Calculated properties

r²SCAN run on tetragonal Os2HoSi2 (001) surface (space group I4/mmm), top layer half a layer of Ho, then Si finished: mean tensile surface stress (τ_11 + τ_22)/2 = -0.6 N/m